DFT results

| crystal | system | method | result |
|---|---|---|---|
| gaseous SiCl(NMe2)2⁺ | singlet, cation of: chlorobis(dimethylamido)silicon | ωB97X-D3(BJ) | Si-Cl distance 1.977 Å; Si-N distance (center to ligand) 1.645 Å; Cl-Si-N angle 118 degrees; N-Si-N angle 125 degrees |
| intermediate in the aqueous cleavage of the Si-Cl bond of Si(OSiH3)3-Cl (a cluster model of SiO2 with leftover Cl) by water (helped by HF) | 3 further explicit waters, etchant at 1 mol/L, associative path; at this point: adduct | B3LYP-D4/C-PCM | Si-Cl distance (bond to the leaving group) 2.343 Å |